DFT results

Formula & Symmetry & System & Functional & Remark & Result \\
\hline
V$_{x}$Cr$_{1-x}$Si$_{2}$ (x = 0.222) & P6$_{2}$22, No. 180 & random solid solution & DFT (r2SCAN) & - & mean abs. μ$_{spin}$ in Cr spheres 0.20 Bohr magnetons; mean abs. μ$_{spin}$ in V spheres 0.30 Bohr magnetons \\
V$_{1-x}$Fe$_{x}$ (x = 0.5) & Im$\bar{3}$m, No. 229 & random solid solution & DFT (r2SCAN) & - & mean abs. μ$_{spin}$ in Fe spheres 2.39 Bohr magnetons; mean abs. μ$_{spin}$ in V spheres 0.75 Bohr magnetons \\
Sc$_{x}$Mo$_{1-x}$N (x = 0.875) & Fm$\bar{3}$m, No. 225 & random solid solution & DFT (r2SCAN) & - & mean abs. μ$_{spin}$ in Mo spheres 0.91 Bohr magnetons \\
Ba(Ru$_{x}$Cr$_{1-x}$)$_{2}$As$_{2}$ (x = 0.75) & I4/mmm, No. 139 & random solid solution & DFT (r2SCAN) & - & mean abs. μ$_{spin}$ in Cr spheres 3.05 Bohr magnetons; mean abs. μ$_{spin}$ in Ru spheres 0.08 Bohr magnetons \\
Mn$_{5}$Si$_{1.5}$Ge$_{1.5}$ & P6$_{3}$/mcm, No. 193 & random solid solution & DFT (r2SCAN) & - & mean abs. μ$_{spin}$ in Mn spheres 3.00 Bohr magnetons; mean abs. μ$_{spin}$ in Ge spheres 0.16 Bohr magnetons; mean abs. μ$_{spin}$ in Si spheres 0.18 Bohr magnetons \\
(V$_{x}$In$_{1-x}$)$_{2}$O$_{3}$ (x = 0.625) & C2/c, No. 15 & random solid solution & r²SCAN+U & - & mean abs. μ$_{spin}$ in V spheres 1.50 Bohr magnetons \\
LaV0.25Rh0.75O3 & Pnma & random alloy & r²SCAN+U & - & mean abs. μ$_{spin}$ in V spheres 1.45 Bohr magnetons \\
(Y$_{x}$Ca$_{1-x}$)$_{2}$Ru$_{2}$O$_{7}$ (x = 0.25) & Fd$\bar{3}$m, No. 227 & random solid solution & DFT (r2SCAN) & - & mean abs. μ$_{spin}$ in Ru spheres 1.33 Bohr magnetons; mean abs. μ$_{spin}$ in O spheres 0.06 Bohr magnetons \\
TaFeB & I4/mcm, No. 140 & random solid solution & DFT (r2SCAN) & - & mean abs. μ$_{spin}$ in Ta spheres 0.06 Bohr magnetons; mean abs. μ$_{spin}$ in Fe spheres 2.38 Bohr magnetons \\
ScMg0.733Al0.267 & Pm-3m & random alloy & DFT (r2SCAN) & - & mean abs. μ$_{spin}$ in Sc spheres 0.12 Bohr magnetons \\
LaNi$_{x}$Fe$_{1-x}$O$_{3}$ (x = 0.25) & R$\bar{3}$c, No. 167 & random solid solution & r²SCAN+U & One of its two starts of the spins gave no result, and may have been far lower, so its energies are only upper limits & mean abs. μ$_{spin}$ in Fe spheres 3.90 Bohr magnetons; mean abs. μ$_{spin}$ in Ni spheres 1.53 Bohr magnetons; mean abs. μ$_{spin}$ in O spheres 0.14 Bohr magnetons \\
B0.969Mo0.031P & F-43m & random alloy & DFT (r2SCAN) & - & mean abs. μ$_{spin}$ in Mo spheres 0.51 Bohr magnetons \\